Simulation summary

crystal & system & functional & remark & result \\
\hline
corundum (Al$_2$O$_3$) & cerium-for-aluminum substitution, charge state +1, free-carrier scattering neglected, defect concentration 1 × 10²⁰ cm⁻³ & PBEsol (partly with r2SCAN force constants) + T-matrix and Boltzmann transport & the same calculation in r2SCAN missed its lab check on dopants that give free carriers; the defect's scattering is probably a little low & mode-averaged phonon-defect scattering rate at 2 THz with only the interatomic force constants (IFCs) perturbed 0.94 ns⁻¹; mode-averaged phonon-defect scattering rate at 3 THz with only the interatomic force constants (IFCs) perturbed 5.6 ns⁻¹; mode-averaged phonon-defect scattering rate at 4 THz with only the interatomic force constants (IFCs) perturbed 27 ns⁻¹; mode-averaged phonon-defect scattering rate at 6 THz with only the interatomic force constants (IFCs) perturbed 170 ns⁻¹; mode-averaged phonon-defect scattering rate at 8 THz with only the interatomic force constants (IFCs) perturbed 160 ns⁻¹; mode-averaged phonon-defect scattering rate at 12 THz with only the interatomic force constants (IFCs) perturbed 170 ns⁻¹ \\
reaction Ru(EtCp)(dmpd)* + H* → Ru(EtCp)* + Hdmpd* on Ru(10-11) & Hdmpd: 2,4-dimethyl-1,3-pentadiene, dmpd: 2,4-dimethylpentadienyl & RPBE//rev-vdW-DF2 & the path may rise further; only an estimate, as no saddle converged & activation energy E$_a$ (reference: reactants adsorbed separately) 0.95 eV \\
the aqueous conversion of [In(C2H3O2)2(H2O)4]⁺ (octahedral, singlet, ligand bound by 2 carboxyl O) to [In(C2H3O2)2(H2O)5]⁺ (pentagonal bipyramidal, singlet, ligand bound by 2 carboxyl O) & balanced by liquid water; ligand, in any protonation state: acetate & LC-ωPBE-D3(BJ)/SMD//B3LYP-D4 with no outer waters & not checked against measurements & standard ΔG at 25 °C 28.6 kJ mol⁻¹ \\
gas-phase reaction NbO(NEt2)3 → NbO(NEt2)2 + NEt2 & - & ωB97M(2)//PBE0-D3(BJ) & not checked against measurements & bond dissociation enthalpy, ΔH_298 355.9 kJ mol⁻¹ \\